Calculated properties

the second transition state in the aqueous cleavage of the Ti-O bond of TiF3-OSi(OH)3 (a cluster model of a silicate of Ti) by HF (3 further explicit waters, etchant at 1 mol/L, a path on which the metal first binds the new group; at this point: H transfer) was studied in B3LYP-D4/C-PCM, where its length of the Ti–O bond to the leaving group equals 2.039 Å and its imaginary frequency magnitude equals 465 1/cm.

Within ωB97X-D3(BJ), an intermediate of the gas-phase ligand exchange Ir(acac)(CO)2 + TiCl4 → IrCl(CO)2 + Ti(acac)Cl3 (singlet, with both the old and the new bonds; acac: acetylacetonate) is found to have a Ti–O distance (bond formed in the reaction) of 1.91 Å and a Mayer bond order of the new Ti–O bond made by the reaction of 0.94.

the second transition state in the aqueous cleavage of the Ti-O bond of Ti(OH)3-OTi(OH)3 (a cluster model of TiO2) by HF2⁻ (no further explicit waters, etchant at 1 mol/L, a path on which the metal first binds the new group; at this point: Ti-F forms) was studied in B3LYP-D4/C-PCM, where its length of the Ti–O bond to the leaving group equals 1.815 Å, its imaginary frequency magnitude equals 143 1/cm, its titanium–fluorine separation along the forming bond equals 2.714 Å and its entering group–reaction centre–leaving group angle equals 84 degrees.

the second transition state in the aqueous cleavage of the Ti-O bond of Ti(OH)F2-OTi(OH)3 (a cluster model of TiO2) by F⁻ (3 further explicit waters, etchant at 1 mol/L, a path on which the metal first binds the new group; at this point: H transfer) was studied in B3LYP-D4/C-PCM, where its length of the Ti–O bond to the leaving group equals 2.087 Å and its imaginary frequency magnitude equals 774 1/cm.